First-principles data

r2SCAN on r2SCAN+rVV10 geometries run on α-cristobalite SiO2(101) slab with single (Q3) silanols at a coverage of 4.9 nm⁻², Cl atom (in Cl3Zr; bonded to Zr; accepting an H bond from O; one of 3 alike) of the adsorbed product of the step O-SiMe3* + ZrCl4 → O-ZrCl3* + SiMe3Cl (earlier: SiMe3(NMe2) binds at O-H and loses NMe2 as HNMe2), coverage 0.61 per nm² (remark: the product may have lower forms) finished: initial-state Bader charge of Cl (no core hole) = -0.64 e, Bader charge on Cl in the core-hole state, including the charge of the hole = 0.08 e, ΔN_Bader of the adsorbate (core-hole state minus ground state, overestimates charge transfer) = 0.16, peak-to-peak variation of the initial-state chlorine 2p3/2 shift among like atoms = 0.34 eV
r2SCAN on r2SCAN+rVV10 geometries run on Ir(111) surface with a 1/4 ML (2×2) oxygen overlayer in fcc hollow sites, Cl atom (bonded to B, and to Ir of the surface; one of 2 alike) of intact adsorbed BCl3, coverage 0.98 per nm² (remark: partly dissociated, with a bond stretched by over 18%; a bond of the surface opens) finished: initial-state Bader charge of Cl (no core hole) = -0.45 e, Bader charge on Cl in the core-hole state, including the charge of the hole = 0.02 e, ΔN_Bader of the adsorbate (core-hole state minus ground state, overestimates charge transfer) = 0.54, peak-to-peak variation of the initial-state chlorine 2p3/2 shift among like atoms = 0.17 eV
r2SCAN on r2SCAN+rVV10 geometries run on bare RuAl(110), Cl atom (bonded to Si; one of 2 alike) of intact adsorbed SiCl4, coverage 1.00 per nm² (remark: at best metastable, as a reacted form is lower) finished: initial-state Bader charge of Cl (no core hole) = -0.72 e
r2SCAN on r2SCAN+rVV10 geometries run on bare Ru(0001), Cl atom (in CH3AlCl; bonded to Al, and to Ru of the surface) of reacted AlMeCl2 (split into CH3AlCl (on Ru) and Cl (on Ru)), coverage 0.99 per nm² (remark: other products may be lower) finished: initial-state Bader charge of Cl (no core hole) = -0.70 e, Bader charge on Cl in the core-hole state, including the charge of the hole = -0.10 e, ΔN_Bader of the adsorbate (core-hole state minus ground state, overestimates charge transfer) = 0.57
r2SCAN on r2SCAN+rVV10 geometries run on hydroxylated α-Al2O3(0001) surface with 15.3 bridging OH groups per nm², Cl atom (in Cl4Ta; bonded to Ta; accepting an H bond from O; one of 4 alike) of the adsorbed product of the step O-H* + TaCl5 → O-TaCl4* + HCl, coverage 0.73 per nm² (remark: the product may have lower forms) finished: initial-state Bader charge of Cl (no core hole) = -0.58 e, Bader charge on Cl in the core-hole state, including the charge of the hole = 0.07 e, ΔN_Bader of the adsorbate (core-hole state minus ground state, overestimates charge transfer) = 0.21, peak-to-peak variation of the initial-state chlorine 2p3/2 shift among like atoms = 0.41 eV
r2SCAN on r2SCAN+rVV10 geometries run on pristine Rh(111), Cl atom (in ClIn; bonded to In) of reacted InCl3 (split into ClIn (on Rh) and 2 × Cl (on Rh)), coverage 1.01 per nm² (remark: other products may be lower) finished: initial-state Bader charge of Cl (no core hole) = -0.55 e
r2SCAN on r2SCAN+rVV10 geometries run on HfO2(001) (monoclinic, clean surface), Cl atom (in Cl3Ti; bonded to Ti) of reacted TiCl4 (split into Cl3Ti (on Hf and O) and Cl (on Hf)), coverage 0.95 per nm² (remark: the surface is metastable, as it has a lower form; other products may be lower) finished: initial-state Bader charge of Cl (no core hole) = -0.51 e, Bader charge on Cl in the core-hole state, including the charge of the hole = 0.13 e, ΔN_Bader of the adsorbate (core-hole state minus ground state, overestimates charge transfer) = 0.31
r2SCAN on r2SCAN+rVV10 geometries run on (2×1)-reconstructed Si(100) surface with each dimer atom capped by one H, Cl atom (in ClMoO2; bonded to Mo) of the adsorbed product of the step Si-H* + MoO2Cl2 → Si-MoO2Cl* + HCl, coverage 0.85 per nm² (remark: the product may have lower forms; less sure, as electrons probably drifted into a level that the hole pulls down) finished: Bader charge on Cl in the core-hole state, including the charge of the hole = 0.09 e, ΔN_Bader of the adsorbate (core-hole state minus ground state, overestimates charge transfer) = 0.44